Simulation summary

GaIn3O6 (R3); DFT (LDA); volume: 11.6 Å³ per atom
ordered In₀.₄Ga₀.₄Al₀.₂P (Cm, No. 8); PET-OMat-S (machine-learned potential); volume: 22.9 Å³ per atom
CSi₃ (P4̄m2, No. 115); DFT (LDA); lowest optical phonon at the zone centre (negative if imaginary): 181.7 cm⁻¹
disodium telluride (P6₃/mmc, No. 194); DFT-PBE; bulk modulus: 20 GPa
ordered Sn₀.₇₅Si₀.₂₅O₂ (R3̄, No. 148); DFT-r2SCAN (remark: doubtful: it includes the strain energy of another functional's geometry); formation energy: -1.96 eV per atom
ordered Sc₀.₂₅Ga₀.₂₅Al₀.₅N (P4̄2m, No. 111), -0.8% biaxial strain in the (001) plane; DFT-PBEsol; strain normal to the (001) plane: 0.970 %
AsNaS₂ (R3̄m, No. 166), at 4.5 GPa; PBE+D3; shear modulus (Hill average): 43.29 GPa; Young's modulus (Hill average): 108.0 GPa; elastic constant C11: 143.1 GPa; elastic constant C12: 35.86 GPa; elastic constant C13: 45.84 GPa
Ba2VFeO5 (Cc); PBE+U; largest spin moment on one atom: 4.060 μB
molybdenum monoarsenide (I4₁md, No. 109), +1% biaxial strain in the (001) plane; DFT-PBEsol; theoretical band gap: 0.00 eV
beta-Ge3N4 (P63/m); DFT-PBEsol (remark: doubtful: it includes the strain energy of another functional's geometry); formation energy: -0.24 eV per atom; vs experiment: Ge3N4 (phase not stated): formation enthalpy -61.9 kJ/mol (298 K)
iridium dioxide (Pa3̄, No. 205); WC (remark: doubtful: it includes the strain energy of another functional's geometry); energy relative to the rutile structure: 71.68 meV/atom
AlInO₃ (R3, No. 146); SevenNet-l3i5 (machine-learned potential) (remark: without LO-TO splitting); highest zone-center phonon: 643 cm⁻¹